crystal	space group	case	method	remark	result
skutterudite NiSb3	-	r²SCAN geometry	PBEsol + Boltzmann transport with a constant mean free path	the same calculation in r2SCAN missed its lab check	1/(e·abs(mean R_H)) at 295 K 0.872 ×10²² cm⁻³; Hall mobility at 295 K divided by the mean free path in nm 4.14 cm²/(V s)
H_ad on Cp/Ru(10-15) with a Cp surface density of 2.4 nm⁻²	-	slab area 1.69 × 10⁻¹⁴ cm² per cell	optB88-vdW//rev-vdW-DF2	the same calculation in rev-vdW-DF2 missed its lab check on clean surfaces; the search may have missed a lower arrangement of the layer; the clean surface's cell may differ in width	ΔE_ads relative to the clean surface (positive = weaker adsorption) 0.06 eV
beta-trisilicon tetranitride	-	(C_{Si}–O_{i}) defect complex, charge -1, spin 1/2, about C1 symmetry, nucleus: C with 1 O at 1.22 Å and 2 N at 1.42 to 1.43 Å, part of the defect, 3.2 Å from the atom with the most spin	DD-PBE0 on HSE06 geometries	this charge is never the stable one	¹³C isotropic hyperfine parameter a_iso -0.19 MHz; ¹³C anisotropic hyperfine parameter b (A∥ = a + 2b) 0.44 MHz; ∫(ρ↑ − ρ↓) dV over the atom's Voronoi cell 0.000 electrons
InGaZnO4	P2/m	interstitial N, Ga and Zn ordered in rows, charge +2, spin 1/2, about Cs symmetry	DD-PBE0 on HSE06 geometries	-	net unpaired spin on all gallium atoms combined 0.00 electrons; net unpaired spin on all indium atoms combined 0.01 electrons; net unpaired spin on all nitrogen atoms combined 0.68 electrons; net unpaired spin on all oxygen atoms combined 0.31 electrons; net unpaired spin on all zinc atoms combined 0.01 electrons
unsupported (101) nanosheet comprising 3 cationic layers of t-Hf0.5Zr0.5O2 (P42/nmc)	-	indices based on a 3.6 × 3.6 × 5.2 Å unit cell, layered Hf/Zr ordering, 4 adsorbed H2O per face, 45 Å² surface cell	one-shot HSE06 on r²SCAN+rVV10 orbitals and geometries	not checked against measurements	bulk energy difference ΔE, parent phase minus monoclinic (P21/c) phase 125.9 meV per cation
aqueous half-reaction [Cu(NO3)2(H2O)4] + e⁻ ⇌ [Cu(NO3)2(H2O)2]⁻ + 2 H2O	-	ligand, in any protonation state: nitrate	PBE0-D3(BJ)/SMD//B3LYP-D4 with 12 explicit outer waters	the method's mean absolute error on like measurements is 0.19 V	E°_red (vs. SHE) 0.21 V
HCHO(ads) on Si-terminated WSi2(112), tetragonal phase	-	-	rev-vdW-DF2	this method missed its lab check	surface binding energy of the adsorbate, E_b (negative if bound) -1.87 eV; formation energy relative to CH4(g), H2O(g) and H2(g) 0.46 eV
Ru2Al3	I4/mmm	N_{i} migration, fastest diffusion direction, in the (001) plane, p(NH3) = p(H2) = 1 bar, assuming a dilute solution and no compound formation	PBEsol + harmonic transition-state theory on rescaled r²SCAN geometries and vibrations	not checked against measurements; reaching this path from the most stable site may cost more	log10 permeability in atoms/(m·s) at 100 °C -8.9; log10 permeability in atoms/(m·s) at 400 °C 5.5; log10 permeability in atoms/(m·s) at 800 °C 12.4
amorphous In-Ga mixed oxide with a molar In-to-Ga ratio of 2:1	-	Ga atom (bonded to 5 O at 1.88 to 2.02 Å), undefected host, quenched structure no. 2	HSE06 on r²SCAN geometries	such values missed their lab check; a learned potential made the glass; the sign means little, as η is near 1	quadrupole interaction constant C_Q of the ⁷¹Ga nucleus 7.2 MHz
the reaction CH3CH(CH2)CH3* → CH3C(CH2)CH3* + H* on Al-terminated θ-CuAl2(001)	-	-	harmonic transition-state theory on rev-vdW-DF2	this method missed its lab check on barriers	log10 of the forward rate constant in s⁻¹ at 200 °C 4.7; log10 of the forward rate constant in s⁻¹ at 300 °C 6.2; log10 of the forward rate constant in s⁻¹ at 400 °C 7.2; log10 k_b (s⁻¹ per site, unit coverages) at 300 °C 7.7
atomic N adsorbed on Si0.5Ge0.5(100)-(2×1), with one H on each dimer atom	-	coverage 0.82 per nm²	HSE06-D3//r²SCAN+rVV10	not checked against measurements; one random arrangement of the alloy; at best metastable, as a reacted form is lower in r2SCAN+rVV10; a bond of the surface opens	adsorption energy, negative when adsorption is favourable -4.11 eV; ΔE_ads relative to ½ N2(g) 0.80 eV
diamond cubic Si	Fd-3m	Mg migration by the interstitial mechanism, path: the lowest for long-range travel, charge +2	HSE06	the same calculation in r2SCAN missed its lab check	minimum eigenvalue of ΔP_ij = P_ij(saddle) − ⟨P_ij(ground state)⟩, averaged over orientations, P being the elastic dipole tensor (positive for expansion) -2.1 eV; intermediate principal component of the activation elastic dipole, saddle point minus orientation-averaged ground state (positive if it expands the crystal) 5.1 eV; maximum eigenvalue of the elastic dipole difference P_saddle − ⟨P_gs⟩, with ⟨ ⟩ the average over orientations (positive = expansive) 5.1 eV
the gas-phase dissociation Rh(acac)(chd) → Rh(chd) + acac	-	acac: acetylacetonato, chd: 1,3-cyclohexadiene	ωB97M-V//ωB97X-D3(BJ)	not checked against measurements	bond dissociation energy at 0 K 4.41 eV
shorted thin-film capacitor of wurtzite-structured GaN(0001) with C-terminated TaC(111) as top and bottom electrodes	-	8 cation planes thick, rock-salt TaC strained to fit the film, single domain, at the interface that the polarization points toward	r²SCAN+rVV10	not checked against measurements; an interface reacted	d(outermost film cations–first electrode plane) 2.01 Å; Δz_buckling (first electrode layer) 0.00 Å; Q_Bader/A of the electrode's nearer half -4.46 e/nm²; mean N Bader charge (outermost N sites of the film) -1.59 e; maximum height of the film's N atoms above its outermost cation plane -0.66 Å
CuAu-ordered Ga0.5Al0.5As	P-4m2	Cr_{Al}, ordered alloy	r2SCAN	-	number of unpaired electrons (q = +1) 2; number of unpaired electrons (q = 0) 3; number of unpaired electrons (q = -1) 4; number of unpaired electrons (q = -2) 5; μ_Cr in the PAW sphere at defect charge state q = +1 2.61 Bohr magnetons; μ_Cr in the PAW sphere at defect charge state q = 0 2.93 Bohr magnetons
second transition state in the aqueous cleavage of the Si-O bond of Si(OPO(OH)2)(OSiH3)2-OSiH3 (a cluster model of SiO2) by HF2⁻	-	3 further explicit waters, etchant at 1 mol/L, associative path; at this point: 2 H transfers	ωB97M-V/SMD//B3LYP-D4	-	Si-O Wiberg bond order (bond to the leaving group) 0.42; intrinsic atomic orbital (IAO) charge on the Si center 1.91 e; net atomic charge of the leaving O from IAO population analysis -0.89 e
nickel disilicide (NiSi2)	-	(221) face, fluorite-type, no reconstruction, stoichiometric stepped surface with (111) terraces ending in a full Si-Ni-Si layer, edge termination ranked most stable by PBEsol at the midpoint of the chemical potential range, minimum coordination number 6 (on Ni)	RPBE on rescaled PBEsol geometries	not checked against measurements	E_surf 0.96 J/m^2
4H-SiC	P63mc	Mo on Si's site, on the 2a site with 4 C neighbours at a mean 1.88 Å, with the pure elements as reservoirs	HSE06	a hybrid suits this metal reservoir poorly; not checked against measurements	E_form (E_F at midgap) 3.85 eV; ground-state defect charge for E_F − E_V = E_g/2 0.00 e; E_f(q = +2, E_F = E_VBM) 2.11 eV; E_f(q = +1, E_F = E_VBM) 2.66 eV; E_f(q = 0, E_F = E_VBM) 3.85 eV; E_f(q = -1, E_F = E_VBM) 6.90 eV
NH2 on Mo(110) at an initial Cp coverage of 1.7 nm⁻²	-	slab area 1.75 × 10⁻¹⁴ cm² per cell	optB88-vdW//rev-vdW-DF2	the same calculation in rev-vdW-DF2 missed its lab check on clean surfaces	E_f (vs. NH3(g), H2(g)) -1.18 eV
Si vacancy near the Si3N4/Si(001) interface	-	3.8 Å into the Si from interface 2, at a site bonded to 4 Si	HSE06	one site in one model; this method missed its lab check	isotropic HFCC (29Si) of the atom with the largest spin population, charge state -1 -402.5 MHz
Ge in place of one Ni atom 2.1 Å below the Al/Ni-terminated NiAl(110) surface	-	-	rev-vdW-DF2	metastable, as a structure with a displaced host atom lies lower	height of the germanium atom over the uppermost atoms of the pristine surface -1.82 Å; deviation of the germanium atom from the regular lattice position 0.32 Å; nearest-neighbor Ge–Ni distance 2.56 Å; nearest-neighbor Ge–Al distance 2.59 Å; AIM atomic charge q_Ge -1.16 e; largest atomic displacement in the host lattice 0.38 Å
amorphous SiO2 surface with an OH density of 4.1 nm⁻²	-	reaction O-H* + O-Hf(C5H5)(NMe2)2* → (O)2Hf(C5H5)(NMe2)* + HNMe2 (later ligand exchange; following O-H* + HfCp(NMe2)3 → O-Hf(C5H5)(NMe2)2* + HNMe2; the grafted Hf is bonded to one O of the surface), slab model with a 1.45 nm² lateral cell	r²SCAN+rVV10	one patch of a glass that a learned potential made	length of the newly formed Hf-O bond in the product 2.02 Å
scandium trialuminide (Al3Sc)	-	densely packed, square-faceted A step on the (111) facet, L12 structure, unreconstructed, one layer high, from the vicinal (112) surface with terraces 6.7 Å wide, second lowest-energy edge termination in PBEsol at midway chemical potentials, whose least coordinated atom is Al with 7 neighbours, with 0.33 fewer Sc atoms per period than the crystal and its terraces would have	LDA on rescaled PBEsol geometries	such dipoles came out smaller than the few measured ones	step-induced dipole moment μ per edge repeat (μ > 0 lowers the work function) 0.255 D
amorphous In-Ga-Zn-O (In:Ga:Zn = 1:2:1)	-	O atom (bonded to 1 In and 2 Ga; 3.79 Å from the defect) at an O vacancy (charge +2; the missing O was bonded to 3 Ga; nearest metals Ga at 2.5 Å, Ga at 2.7 Å, Ga at 3.3 Å, Zn at 3.3 Å and Zn at 3.4 Å)	LAK on r²SCAN geometries	such values missed their lab check; a learned potential made the glass; includes a lasting rearrangement of the glass; the sign means little, as η is near 1	¹⁷O quadrupolar coupling constant C_Q 5.00 MHz